Crystal, Space group, Theory, Result
PtBi₂Te, Pnma, r2SCAN+rVV10, occupation n_5d per Pt atom 9.1; normalized first moment of the occupied Pt 5d projected density of states about E_F -3.42 eV; occupation n_6s per Bi atom 1.9; normalized first moment of the occupied Bi 6s projected density of states about E_F -11.10 eV; occupation n_6p per Bi atom 2.9; normalized first moment of the occupied Bi 6p projected density of states about E_F -3.67 eV
Ba3Pt4In7, C2/m, DFT (r2SCAN), occupation n_5p per Ba atom 5.9; normalized first moment of the occupied Ba 5p projected density of states about E_F -13.42 eV; occupation n_5d per Pt atom 9.2; normalized first moment of the occupied Pt 5d projected density of states about E_F -2.91 eV; occupation n_5s per In atom 1.3; normalized first moment of the occupied In 5s projected density of states about E_F -5.38 eV
NbCoNi₂, P4/mmm, DFT (r2SCAN), occupation n_4d per Nb atom 4.4; normalized first moment of the occupied Nb 4d projected density of states about E_F -3.88 eV; occupation n_3d per Co atom 7.9; normalized first moment of the occupied Co 3d projected density of states about E_F -2.28 eV; occupation n_3d per Ni atom 8.8; normalized first moment of the occupied Ni 3d projected density of states about E_F -2.70 eV
C₁₁H₁₃NO₃S, P-1, r2SCAN+rVV10, occupation n_2p per N atom 3.4; VBM-referenced center of mass of the occupied N 2p partial DOS -4.90 eV; occupation n_3p per S atom 1.5; VBM-referenced center of mass of the occupied S 3p partial DOS -7.35 eV
LaHf₂F₁₁, Ibam, DFT (r2SCAN), occupation n_5d per La atom 0.8; VBM-referenced center of mass of the occupied La 5d partial DOS -2.22 eV; occupation n_4f per La atom 0.2; VBM-referenced center of mass of the occupied La 4f partial DOS -1.45 eV; occupation n_5d per Hf atom 1.4; VBM-referenced center of mass of the occupied Hf 5d partial DOS -2.77 eV
Ca3Pd3Al8, C2/m, DFT (r2SCAN), occupation n_4d per Pd atom 9.4; normalized first moment of the occupied Pd 4d projected density of states about E_F -3.92 eV; occupation n_3p per Al atom 2.4; normalized first moment of the occupied Al 3p projected density of states about E_F -3.05 eV
Y3Ir2Ga9, Immm, DFT (r2SCAN), occupation n_4p per Ga atom 2.2; normalized first moment of the occupied Ga 4p projected density of states about E_F -3.94 eV
LaCe2Pd2Cu2Si4, Immm, DFT (r2SCAN), occupation n_5d per La atom 2.1; normalized first moment of the occupied La 5d projected density of states about E_F -2.46 eV; occupation n_4f per La atom 0.2; normalized first moment of the occupied La 4f projected density of states about E_F -1.76 eV; occupation n_5d per Ce atom 2.2; normalized first moment of the occupied Ce 5d projected density of states about E_F -2.54 eV
KNdS₂, R-3m, r2SCAN+rVV10, occupation n_3p per K atom 6.0; VBM-referenced center of mass of the occupied K 3p partial DOS -12.56 eV; occupation n_5d per Nd atom 1.8; occupation n_3p per S atom 4.9; VBM-referenced center of mass of the occupied S 3p partial DOS -1.24 eV
BaAcGa₃O₇, Cmm2, DFT (r2SCAN), occupation n_6d per Ac atom 1.0; VBM-referenced center of mass of the occupied Ac 6d partial DOS -2.01 eV; occupation n_5f per Ac atom 0.4; VBM-referenced center of mass of the occupied Ac 5f partial DOS -1.72 eV; occupation n_2p per O atom 5.0; VBM-referenced center of mass of the occupied O 2p partial DOS -1.59 eV
Cu₁₀Mn₂Sb₄S₁₃, I-42m, DFT (r2SCAN), occupation n_5p per Sb atom 2.7; occupation n_3p per S atom 4.8; VBM-referenced center of mass of the occupied S 3p partial DOS -4.17 eV
La(OH)₂F, P2₁/m, DFT (r2SCAN), occupation n_1s per H atom 0.3; VBM-referenced center of mass of the occupied H 1s partial DOS -4.75 eV; occupation n_2p per F atom 5.5; VBM-referenced center of mass of the occupied F 2p partial DOS -2.77 eV
SrScAu, P4/nmm, DFT (r2SCAN), occupation n_3d per Sc atom 1.9; normalized first moment of the occupied Sc 3d projected density of states about E_F -1.65 eV; occupation n_5d per Au atom 9.6; normalized first moment of the occupied Au 5d projected density of states about E_F -5.07 eV
In₂Rh₃O₈, C2/m, DFT (r2SCAN), occupation n_2p per O atom 4.9; normalized first moment of the occupied O 2p projected density of states about E_F -4.43 eV
CuMg₁₄FeO₁₆, Pmmm, r2SCAN+U, occupation n_3d per Cu atom 9.5; normalized first moment of the occupied Cu 3d projected density of states about E_F -2.13 eV; occupation n_3d per Fe atom 6.0; normalized first moment of the occupied Fe 3d projected density of states about E_F -4.99 eV; occupation n_2p per O atom 5.5; normalized first moment of the occupied O 2p projected density of states about E_F -4.30 eV
Cs₃AcF₇, Cm, DFT (r2SCAN), occupation n_5p per Cs atom 5.9; VBM-referenced center of mass of the occupied Cs 5p partial DOS -4.88 eV; occupation n_6d per Ac atom 0.9; VBM-referenced center of mass of the occupied Ac 6d partial DOS -1.49 eV; occupation n_5f per Ac atom 0.4; VBM-referenced center of mass of the occupied Ac 5f partial DOS -1.04 eV
Ta₃Nb₄In, P4/mmm, DFT (r2SCAN), occupation n_5d per Ta atom 4.0; normalized first moment of the occupied Ta 5d projected density of states about E_F -1.68 eV; occupation n_4d per Nb atom 4.3; normalized first moment of the occupied Nb 4d projected density of states about E_F -1.79 eV; occupation n_5s per In atom 1.0; normalized first moment of the occupied In 5s projected density of states about E_F -6.56 eV
C₇H₄BrN, P2₁/c, r2SCAN+rVV10, occupation n_4p per Br atom 5.0; VBM-referenced center of mass of the occupied Br 4p partial DOS -1.97 eV
PtSnBi₃, C2/m, r2SCAN+rVV10, occupation n_5d per Pt atom 9.0; normalized first moment of the occupied Pt 5d projected density of states about E_F -3.80 eV; occupation n_5s per Sn atom 1.7; normalized first moment of the occupied Sn 5s projected density of states about E_F -6.85 eV; occupation n_5p per Sn atom 2.3; normalized first moment of the occupied Sn 5p projected density of states about E_F -3.19 eV
Sr₂Ir₂GaSn₃, Cm, DFT (r2SCAN), occupation n_5d per Ir atom 8.3; normalized first moment of the occupied Ir 5d projected density of states about E_F -2.52 eV; occupation n_4s per Ga atom 1.3; normalized first moment of the occupied Ga 4s projected density of states about E_F -6.41 eV; occupation n_4p per Ga atom 2.3; normalized first moment of the occupied Ga 4p projected density of states about E_F -2.91 eV
C₁₆H₂₀Cl₂FeMnN₆O₂, P-1, r2SCAN+rVV10, occupation n_3p per Cl atom 5.7; VBM-referenced center of mass of the occupied Cl 3p partial DOS -2.68 eV
C₁₀H₁₆ClNO₄, P2₁/m, r2SCAN+rVV10, occupation n_2p per C atom 3.0; VBM-referenced center of mass of the occupied C 2p partial DOS -4.07 eV; occupation n_1s per H atom 0.7; VBM-referenced center of mass of the occupied H 1s partial DOS -5.01 eV; occupation n_2p per O atom 4.7; VBM-referenced center of mass of the occupied O 2p partial DOS -3.29 eV
YbCO₃, Pmmn, DFT (r2SCAN), occupation n_5d per Yb atom 0.7; VBM-referenced center of mass of the occupied Yb 5d partial DOS -7.90 eV; occupation n_4f per Yb atom 13.9; VBM-referenced center of mass of the occupied Yb 4f partial DOS -0.16 eV; occupation n_2p per C atom 1.4; VBM-referenced center of mass of the occupied C 2p partial DOS -10.53 eV
Cd(H2PO2)2, C2/c, r2SCAN+rVV10, occupation n_4d per Cd atom 9.9; VBM-referenced center of mass of the occupied Cd 4d partial DOS -5.58 eV; occupation n_1s per H atom 1.1; VBM-referenced center of mass of the occupied H 1s partial DOS -3.93 eV; occupation n_3p per P atom 1.9; VBM-referenced center of mass of the occupied P 3p partial DOS -4.90 eV